First-principles data

When the recoil ejection of GaF2 from the surface of rearranged form of amorphous InGaZnO4 with OH, then modified (added HF: 6.9 per nm²) (kick along the outward normal to the group GaF2 as a whole, which has 2 Ga-O bonds to the surface and whose Ga lies 1.08 Å below the highest atom, 1.16 nm² cell at 0 K, one trajectory after a recoil of 11.92 eV) is calculated with r2SCAN molecular dynamics (remark: a learned potential made the glass), the upward displacement of the GaF₂ after 11.8 fs is 0.530 Å, the upward displacement of the GaF₂ after 23.8 fs is 1.02 Å, the upward displacement of the GaF₂ after 38.8 fs is 1.53 Å, the upward displacement of the GaF₂ after 56.8 fs is 2.01 Å, the upward displacement of the GaF₂ after 82.3 fs is 2.52 Å and the upward displacement of the GaF₂ after 113.8 fs is 3.00 Å.